First-principles data

reaction Al(hfac)Cl* → AlCl* + hfac* on Al/Cu-terminated θ-CuAl2(101), hfac: hexafluoroacetylacetonate by harmonic transition-state theory on rev-vdW-DF2 (remark: this method missed its lab check on barriers; the surface itself rearranges; the saddle has no imaginary mode on a rigid slab) -> log10 of the reverse rate constant in s⁻¹ at 300 °C, per site at unit coverages 7.8
elementary step BH3* + F* ⟶ BH2* + HF* on F-precovered Ir(211) at 12.8 F per nm², surface cell area 1.09 nm² by harmonic transition-state theory on r²SCAN+rVV10//rev-vdW-DF2 (remark: the same calculation in rev-vdW-DF2 missed its lab check on clean surfaces' barriers; a bond is so stretched that an adsorbate may be little more than its pieces; the layer rearranges into a higher form than its reference, and a lower one may exist; an adsorbed state may be short-lived) -> log10 of the reverse rate constant in s⁻¹ at 300 °C, per site at unit coverages -2.2
reaction Ru(CH2CHCHCH2)(PhEt)* → Ru(cyclo[C(CHCH3)CHCHCHCHCH])(CH2CHCHCH2)* + H* on Ru(0001), PhEt: ethylbenzene by harmonic transition-state theory on r²SCAN+rVV10//rev-vdW-DF2 (remark: the same calculation in rev-vdW-DF2 missed its lab check on barriers; an adsorbate's ring lies on the surface, and has nearly left its metal; the barrier may be far too high, as the path may not begin at the reactant's lowest pose) -> log10 of the reverse rate constant in s⁻¹ at 300 °C, per site at unit coverages -3.7
the reaction MoF5* + SiI3* → MoF4* + SiFI3* on Si-terminated hexagonal MoSi2(10-11) by harmonic transition-state theory on rev-vdW-DF2 (remark: this method missed its lab check on barriers; the surface itself rearranges; the path's real top is probably higher; only an estimate, as no saddle converged) -> log10 of the reverse rate constant in s⁻¹ at 300 °C, per site at unit coverages 1.8